ZnCdIn4O8 [F-43m] was studied in DFT-PBE (remark: doubtful), where its directionally averaged hole effective mass (harmonic mean) equals 3.735 m0.

Sc2InAlN4 [C2/m] was studied in DFT-PBE, where its directionally averaged hole effective mass (harmonic mean) equals 0.662 m0, its shear modulus (VRH average) equals 117.2 GPa, its Hill-averaged Young's modulus equals 292.4 GPa, its Poisson's ratio (Voigt–Reuss–Hill average) equals 0.247 and its speed of sound (longitudinal, polycrystalline) equals 8.083 km s⁻¹.

Within DFT-PBE, InGa2Al2As5 [Cm] is found to have a directionally averaged hole effective mass (harmonic mean) of 0.102 m0.

A two-dimensional structure of Ti2CO2 [I-4m2] (3 layers thick) was studied in PBE+D3(BJ) (remark: doubtful), where its directionally averaged hole effective mass (harmonic mean) equals 2.482 m0.